Simulation summary

tetragonal CaMgF$_{4}$ in I4$_{1}$/a | r2SCAN | theoretical density 3.14 g cm⁻³ | E$_{compound}$ − E$_{competing}$ phases 56 meV per atom | cohesive energy of the solid 5.20 eV/atom
cubic Ca$_{3}$Sc$_{2}$Si$_{3}$O$_{12}$ in Ia$\bar{3}$d | r2SCAN | theoretical density 3.52 g cm⁻³ | E$_{compound}$ − E$_{competing}$ phases -42 meV per atom | cohesive energy of the solid 6.57 eV/atom